KNaPtAs2 (Cmcm) by DFT-r2SCAN => magnetic moment per atom 0.00 Bohr magnetons per atom
Zr3N2S2Cl2 (P-3m1) by r2SCAN+rVV10 => magnetic moment per atom 0.00 Bohr magnetons per atom